Computed values

formula & symmetry & theory & formation energy from the elements [eV/atom] \\
\hline
SbCH3Cl2 & P21/m & r2SCAN+rVV10 & -0.49 \\
tetragonal KBrF$_2$ & P4/mmm & r2SCAN & -1.81 \\
MnFeO3 & P-1 & r2SCAN+U & -1.84 \\
rhombohedral ZrTaN$_3$ & R3c & r2SCAN & -1.48 \\
NaMg2Cd2P3 & R-3m & PBEsol & -0.38 \\
orthorhombic MnRhGe & Pnma & r2SCAN & -0.51 \\
monoclinic Li$_3$Fe$_2$O$_5$ & C2/m & r2SCAN+U & -1.88 \\
triclinic K$_3$Ag$_3$F$_{13}$ & P1 & r2SCAN+rVV10 & -1.83 \\
CsHSO4·H2O & P21 & r2SCAN+rVV10 & -1.51 \\
trigonal Al$_2$TiSnO$_6$ & P$\bar{3}$ & r2SCAN+rVV10 & -2.93 \\
trigonal Rb$_2$ZrI$_6$ & P$\bar{3}$m1 & r2SCAN+rVV10 & -1.38 \\
rhombohedral La$_3$SbO$_3$F$_3$ & R$\bar{3}$m & r2SCAN+D4 & -3.70 \\